Calculated properties

We ran HSE on substitutional P on the Si site (P_Si) in hafnon (HfSiO4) (charge 0, spin 1/2, about C2 symmetry, nucleus: O with 1 P at 1.60 Å and 2 Hf at 2.22 to 2.30 Å, 1.6 Å from the atom with the most spin, mean of 2 alike) (remark: this charge is never the stable one) and found that its principal component of A(¹⁷O) with the smallest absolute value is -14.3 MHz, its oxygen-17 hyperfine interaction tensor eigenvalue with the middle absolute value is -14.7 MHz, its largest-magnitude principal value of the ¹⁷O hyperfine tensor is -27.0 MHz and its core correction A1c to the ¹⁷O Fermi-contact hyperfine coupling is 2.56 MHz. When hexagonal RhB is calculated with GGA-PBEsol (remark: not checked against measurements), the specific Sharvin conductance, (0001) plane is 0.506 ×10¹⁵ S/m², the specific Sharvin conductance, (10-10) plane is 0.357 ×10¹⁵ S/m², the specific Sharvin conductance, (11-20) plane is 0.363 ×10¹⁵ S/m², the specific Sharvin conductance, (10-11) plane is 0.434 ×10¹⁵ S/m² and the ⟨G/A⟩ in the ballistic limit, averaged over all plane normals is 0.424 ×10¹⁵ S/m².